First-principles data

RPBE ΔSCF on r²SCAN+rVV10 geometries gives a surface Ru atom (bonded to 6 Al and 4 Ru, and to O of the adsorbate; level with the adsorbate-free surface's top heavy atom) beside intact adsorbed acetic acid on RuAl(110) (clean surface) (adsorbate coverage of 1.00 per nm²) (remark: its lab check passed, but had no case like this) a ΔE_B(Ru 3d5/2) relative to the substrate line of -0.03 eV.